With r2SCAN+rVV10, we obtain for rhombohedral RuAu₂Br₆ [#148] (in the unit cell of Ag₂RuBr₆) (remark: without LO-TO splitting) an ω_max(Γ) of 226 cm⁻¹.
Calculations on Pd7Li [Fm-3m] with optB86b-vdW+SOC yield a DOS within ~0.2 eV of EF of 1.492 states/eV per atom.
Calculations on orthorhombic SnCuAg [#38] with HSE06 hybrid DFT (remark: doubtful: it includes the strain energy of another functional's geometry) yield an E_form of 0.2 eV/atom.
With HSE06+D3(BJ), we obtain for monoclinic Zn₆Te₅S [#8] (biaxially strained by -1% in the (001) plane) a calculated Eg of 1.8 eV.
Calculations on rhombohedral niobium indium carbide [#166] (in the unit cell of Zr₂InC) with GGA-PBEsol yield a DOS within ~0.2 eV of EF of 0.663 states/eV per atom, a mean Fermi speed of 3.551 10⁵ m/s, a direction-averaged Drude plasma frequency of 4.124 eV, a basal-plane Drude plasma energy ħω_p of 4.009 eV, a Drude plasma energy ħω_p along the c axis of 4.345 eV and a bulk resistivity × MFP, directional mean of 14.44 10⁻¹⁶ Ω m².
Calculations on tetragonal PdRuZrSi₂ [#119] with GGA-PBEsol (remark: without LO-TO splitting) yield an ω_max(Γ) of 535 cm⁻¹.
With DD-RSH-CAM+SOC, we obtain for K2HfBr6 [C2/m] a calculated smallest direct gap of 5.958 eV.
Calculations on orthorhombic NaKS [#62] with GGA-PBEsol yield a min. optical phonon freq. at Γ (imag. as negative) of -89.75 cm⁻¹.
Calculations on tetragonal AlInAu₂Te₄ [#82] with GGA-PBEsol (remark: without LO-TO splitting) yield an ω_max(Γ) of 288 cm⁻¹.
Calculations on tetragonal BeGeSb₂ [#122] with revTPSS (remark: doubtful: it includes the strain energy of another functional's geometry) yield an E_form of 0.1 eV/atom.
Calculations on monoclinic SnGeSi [#12] (biaxially strained by -0.8% in the (100) plane) with GGA-PBEsol (remark: without LO-TO splitting) yield an ω_max(Γ) of 434 cm⁻¹.
With DFT-LDA, we obtain for orthorhombic AgSr₂ [#58] a calculated Eg of 0.0 eV.
With DFT-LDA, we obtain for rhombohedral Pb₄S₂SeTe [#160] (remark: doubtful: it includes the strain energy of another functional's geometry) an E_form of -0.5 eV/atom.
With PET-OMat-S (machine-learned potential), we obtain for tetragonal CuRh₂Ge [#123] a V/N of 14 A^3/atom.
Calculations on tetragonal Rb₂AsF₅ [#107] with DFT-LDA (remark: doubtful) yield a hole effective mass (harmonic mean over directions) of 5.176 m0.
Calculations on rhombohedral Ti₅Si [#155] with RPA@PBEsol (remark: doubtful: it includes the strain energy of another functional's geometry) yield an E_form of -0.3 eV/atom.